Calculated properties

(110) cubic Fr3FeF6 surface (Fm-3m), 6.8 Å film
functional: r2SCAN+rVV10
largest local magnetic moment (spin contribution): 4.133 μB

BaCdOS (P63mc), (11-20) surface, 8.3 Å film
functional: PBEsol+D3
remark: doubtful: it includes the strain energy of another functional's geometry
surface energy σ: 0.80 J/m^2

orthorhombic ScZr2Al3 (Imma)
functional: rev-vdW-DF2
remark: doubtful: it includes the strain energy of another functional's geometry
E_form: -0.46 eV atom⁻¹

hexagonal Zr3CN2 (P-6m2), v(C)^{0}, 36-atom cell
functional: r2SCAN
DOS within ~0.4 eV of EF: 0.279 states/eV per atom